First-principles data

PBEsol on r2SCAN+rVV10 geometries gives substitutional Y_Hf defect at the (010) 180° domain wall of Pca2_1 Hf0.5Zr0.5O2 (with the tetragonal pattern kept and the polar layers in register, cations ordered in planes that alternate along c, charge -1, defect at (0, 0, 0) of the non-polar parent's cell, one defect per 53 Å² of wall, wall moving with oxygen staying in its cation tetrahedron) (remark: not checked against measurements; uncorrected for its images' field, which can attract the wall) a highest overall climb for the wall to pass the defect (easier direction) of 0.313 eV and a highest overall climb for the wall to pass the defect (harder direction) of 0.422 eV. r2SCAN+rVV10 predicts that an Al_Hf–V_O pair at the 180° domain wall lying in the (010) plane of the polar o-phase (Pca2₁) of Hf0.5Zr0.5O2 (with the tetragonal pattern kept and the polar layers in register, cations ordered in planes that alternate along c, charge +1, defect at (0, 0, 0) and (0.25, -0.25, -0.25) of the non-polar parent's cell, 3-fold O site, one defect per 53 Å² of wall, wall moving with oxygen staying in its cation tetrahedron) (remark: not checked against measurements; the wall slides freely from some places; uncorrected for its images' field, which can attract the wall) has a highest overall climb for the wall to pass the defect (easier direction) of 0.419 eV and a highest overall climb for the wall to pass the defect (harder direction) of 0.559 eV.